Computed values

| Compound | Case | Functional | Remark | Result |
|---|---|---|---|---|
| gas-phase reaction HfCl4 + SiH(NH2)3 → HfHCl3 + SiCl(NH2)3 | second reactant: a molecular model of a hydride on nitride; surface modeled: silicon nitride | CCSD(T)//ωB97X-D3(BJ) | not checked against measurements; the pair has a much lower bound form, so the molecule may stay on the site instead | reaction enthalpy ΔH_r (298 K) 86.1 kJ mol⁻¹ |
| gas-phase reaction Zr(NEtMe)4 + HF → ZrF(NEtMe)3 + HNEtMe | - | PBE0-D3(BJ) | not checked against measurements | ΔrH(298 K) -123.5 kJ mol⁻¹; entropy change of the reaction at 298 K and 1 bar 39 J/(mol K) |
| the gas-phase reaction Al(EtCp)Cl2 → AlHCl2 + cyclo[C(CHCH3)CHCHCHCH] | - | ωB97M-V//PBE0-D3(BJ) | not checked against measurements | heat of reaction, ΔH, at 298 K 196.7 kJ mol⁻¹ |
| gas-phase reaction Al(CH2CHCH2)I2 → AlHI2 + CH2CCH2 | - | r2SCAN-D4//PBE0-D3(BJ) | not checked against measurements | heat of reaction, ΔH, at 298 K 172.0 kJ mol⁻¹ |
| gas-phase reaction BH2(NCO) → BH + HNCO | - | CCSD(T)//PBE0-D3(BJ) | not checked against measurements | ΔrH(298 K) 438.3 kJ mol⁻¹ |
| gas-phase reaction HCHO → HCO + H | - | r2SCAN+rVV10//PBE0-D3(BJ) | not checked against measurements | heat of reaction, ΔH, at 298 K 351.6 kJ mol⁻¹ |
| vapor-phase conversion of MoOCl4 and Zn(C2H5)2 into MoO(C2H5)Cl3 and Zn(C2H5)Cl by exchange of ligands | - | ωB97M-V//ωB97X-D3(BJ) | not checked against measurements | reaction enthalpy ΔH_r (298 K) -101.6 kJ mol⁻¹; Δ_rG(100 °C, 1 bar) -101.2 kJ mol⁻¹; Δ_rG(200 °C, 1 bar) -101.4 kJ mol⁻¹; Δ_rG(300 °C, 1 bar) -101.6 kJ mol⁻¹; Δ_rG(400 °C, 1 bar) -101.8 kJ mol⁻¹ |
| gas-phase protolysis Ru(EtCp)2 + HCOOH → Ru(EtCp)(HCOO) + EtCpH | EtCpH: 1-ethylcyclopentadiene | r2SCAN-D4//ωB97X-D3(BJ) | the same calculation in ωB97M-V missed its lab check on transition metals' reaction enthalpies | reaction enthalpy ΔH_r (298 K) 185.0 kJ mol⁻¹ |
| the gas-phase reaction Zn(NEt2)2 + H2O → Zn(NEt2)(OH) + HNEt2 | - | PBE0-D3(BJ) | not checked against measurements | ΔrH(298 K) -14.9 kJ mol⁻¹; entropy change of the reaction at 298 K and 1 bar 43 J/(mol K) |
| gas-phase reaction PH2(NEt2) → PH + HNEt2 | - | ωB97M(2)//PBE0-D3(BJ) | not checked against measurements | ΔrH(298 K) 205.9 kJ mol⁻¹ |
| gas-phase reaction Si(CH3)3(OCH3) + cyclo[OSiH2OSiH2OSiH2] → Si(CH3)3(OSiH2OSiH2OSiH2OCH3) | second reactant: a molecular model of a siloxane ring of three Si; surface modeled: silica | PBE0-D3(BJ)//ωB97X-D3(BJ) | not checked against measurements | reaction enthalpy ΔH_r (298 K) -45.3 kJ mol⁻¹ |
| gas-phase silyl group transfer between WBr5 and SiH4 producing W(SiH3)Br4 and HBr | - | r2SCAN-D4//ωB97X-D3(BJ) | not checked against measurements; strong spin-orbit coupling is left out | reaction enthalpy ΔH_r (298 K) 76.9 kJ mol⁻¹ |
| gas-phase reaction Mg(NEtMe)2 → Mg(NHMe)(NEtMe) + C2H4 | - | r2SCAN-D4//PBE0-D3(BJ) | not checked against measurements | ΔrH(298 K) 94.3 kJ mol⁻¹ |
| gas-phase oxidative addition of SiH4 to Ir(Me-amd)(CO)2 to give IrH(Me-amd)(SiH3)(CO)2 | Me-amd: N,N'-dimethylacetamidinate | PW6B95-D3(BJ)//ωB97X-D3(BJ) | the same calculation in ωB97M-V missed its lab check on transition metals' reaction enthalpies | reaction enthalpy ΔH_r (298 K) -43.5 kJ mol⁻¹ |
| gas-phase addition pathway from MoO2F2 + SiH4 to MoH(O)(SiH3O)F2 | - | CCSD(T)//ωB97X-D3(BJ) | not checked against measurements | reaction enthalpy ΔH_r (298 K) -30.4 kJ mol⁻¹ |
| gas-phase reaction SiCl3OCH(CH3)2 → SiCl3OCHCH3 + CH3 | - | CCSD(T)//PBE0-D3(BJ) | not checked against measurements | heat of reaction, ΔH, at 298 K 373.3 kJ mol⁻¹ |
| vapor-phase conversion of Ir(CH2CHCH2)(CO)3 and BH3 into IrH(CO)3 and BH2CH2CHCH2 by exchange of ligands | - | CCSD(T)//ωB97X-D3(BJ) | not checked against measurements | reaction enthalpy ΔH_r (298 K) 8.6 kJ mol⁻¹ |
| the gas-phase reaction Pb(OiPr)2 → Pb(OH)(OiPr) + propene | - | PBE0-D3(BJ) | not checked against measurements | ΔrH(298 K) 66.9 kJ mol⁻¹; entropy change of the reaction at 298 K and 1 bar 179 J/(mol K) |
| gas-phase reaction Zr(NHMe)(NMe2)3 → ZrH(NMe2)3 + HN=CH2 | - | ωB97M-V//PBE0-D3(BJ) | not checked against measurements | ΔrH(298 K) 192.8 kJ mol⁻¹; Gibbs free energy change of the reaction at 298 K and 1 bar 150 kJ mol⁻¹; Gibbs free energy change of the reaction at 500 K and 1 bar 119 kJ mol⁻¹; Gibbs free energy change of the reaction at 700 K and 1 bar 87 kJ mol⁻¹ |
| gas-phase reaction Ge(NEt2)2 → Ge(NHEt)(NEt2) + C2H4 | - | PBE0-D3(BJ) | not checked against measurements | ΔrH(298 K) 69.5 kJ mol⁻¹; entropy change of the reaction at 298 K and 1 bar 173 J/(mol K) |
| gas-phase reaction CHF3 → CF2 + HF | - | ωB97M(2)//PBE0-D3(BJ) | not checked against measurements | heat of reaction, ΔH, at 298 K 231.8 kJ mol⁻¹ |
| the gas-phase addition WOF4 + SiH4 → W(SiH3)(OH)F4 | - | PW6B95-D3(BJ)//ωB97X-D3(BJ) | not checked against measurements | reaction enthalpy ΔH_r (298 K) 107.2 kJ mol⁻¹ |
| gas-phase reaction CH3F → CH2F + H | - | r2SCAN+rVV10//PBE0-D3(BJ) | not checked against measurements | heat of reaction, ΔH, at 298 K 399.7 kJ mol⁻¹ |
| gas-phase reaction Zr(N(CH3)2)4 + SiH(NH2)3 → ZrH(N(CH3)2)3 + Si(NH2)3(N(CH3)2) | second reactant: a molecular model of a hydride on nitride; surface modeled: silicon nitride | PW6B95-D3(BJ)//ωB97X-D3(BJ) | not checked against measurements | reaction enthalpy ΔH_r (298 K) 24.5 kJ mol⁻¹ |